CaGe2O5 [Pbam], Co on Ge's site, site 4e at 0 0 0.25 by r2SCAN with HSE06 band edges -> E_ZPL (hole capture, initial charge -1) 2.44 eV, reorganisation energy λ for hole capture by a centre of charge -1 0.72 eV, average phonon energy for hole capture in charge state -1 68 meV, lower bound to the Huang-Rhys S factor for hole capture at a centre in charge state -1 10.6, classical nonradiative hole-trapping barrier (defect charge -1 before capture) 1.02 eV, luminescence band maximum for radiative capture of a hole by the defect with charge -1 1.72 eV
rhombohedral YOF [R-3m], interstitial Ta by HSE06 (remark: further charges may be stable) -> E_ZPL (hole capture, initial charge +2) 3.63 eV, reorganisation energy λ for hole capture by a centre of charge +2 0.79 eV, average phonon energy for hole capture in charge state +2 61 meV, lower bound to the Huang-Rhys S factor for hole capture at a centre in charge state +2 13.0, classical nonradiative hole-trapping barrier (defect charge +2 before capture) 2.55 eV, luminescence band maximum for radiative capture of a hole by the defect with charge +2 2.84 eV
defect chalcopyrite Ga2ZnTe4, Ga vacancy, 2b (0, 0, 0.5) by r2SCAN+rVV10 with HSE06 band edges -> zero-phonon energy for electron capture at a centre of charge -2 0.59 eV, relaxation energy for electron capture in charge state -2 0.18 eV, avg. phonon energy (e⁻ capture at q = -2) 16 meV, lower bound on the electron–phonon coupling strength (Huang–Rhys S) for electron capture at defect charge -2 10.8, classical ΔEb for nonradiative electron capture at charge -2 0.24 eV, photoluminescence peak energy for radiative recombination of a conduction-band electron with the defect in charge state -2 0.41 eV
C9H5N3 [P21/c], H vacancy, site 4e at 0.16 0.6 0.57 by r2SCAN+rVV10 with HSE06 band edges -> zero-phonon energy for electron capture at a centre of charge +1 1.71 eV, relaxation energy for electron capture in charge state +1 0.25 eV, avg. phonon energy (e⁻ capture at q = +1) 139 meV, classical ΔEb for nonradiative electron capture at charge +1 2.15 eV, photoluminescence peak energy for radiative recombination of a conduction-band electron with the defect in charge state +1 1.46 eV, 300 K emission peak width (FWHM) for capture of a CBM electron by the +1 charge state 0.44 eV
R-Nb2O5, Cr-for-Nb substitution by HSE06 -> E_ZPL (hole capture, initial charge -1) 1.95 eV, reorganisation energy λ for hole capture by a centre of charge -1 1.01 eV, average phonon energy for hole capture in charge state -1 86 meV, lower bound to the Huang-Rhys S factor for hole capture at a centre in charge state -1 11.8, classical nonradiative hole-trapping barrier (defect charge -1 before capture) 0.22 eV, luminescence band maximum for radiative capture of a hole by the defect with charge -1 0.94 eV
TaScSr2O6 [P2_1/c], F-for-O substitution, 4e Wyckoff site, (x, y, z) = (0.2, 0.01, 0.26) by r2SCAN with HSE06 band edges (remark: further charges may be stable) -> E_ZPL (hole capture, initial charge 0) 4.81 eV, reorganisation energy λ for hole capture by a centre of charge 0 0.98 eV, average phonon energy for hole capture in charge state 0 83 meV, lower bound to the Huang-Rhys S factor for hole capture at a centre in charge state 0 11.8, classical nonradiative hole-trapping barrier (defect charge 0 before capture) 3.76 eV, luminescence band maximum for radiative capture of a hole by the defect with charge 0 3.83 eV
ZnTe [F-43m], interstitial W by r2SCAN+rVV10 with HSE06 band edges -> E_ZPL (hole capture, initial charge 0) 1.35 eV, reorganisation energy λ for hole capture by a centre of charge 0 0.20 eV, average phonon energy for hole capture in charge state 0 17 meV, lower bound to the Huang-Rhys S factor for hole capture at a centre in charge state 0 12.1, classical nonradiative hole-trapping barrier (defect charge 0 before capture) 1.61 eV, luminescence band maximum for radiative capture of a hole by the defect with charge 0 1.14 eV
thortveitite (Sc2Si2O7), Pr-for-Sc substitution by r2SCAN with HSE06 band edges -> zero-phonon energy for electron capture at a centre of charge +1 5.32 eV, relaxation energy for electron capture in charge state +1 1.46 eV, avg. phonon energy (e⁻ capture at q = +1) 70 meV, lower bound on the electron–phonon coupling strength (Huang–Rhys S) for electron capture at defect charge +1 20.9, classical ΔEb for nonradiative electron capture at charge +1 2.55 eV, photoluminescence peak energy for radiative recombination of a conduction-band electron with the defect in charge state +1 3.86 eV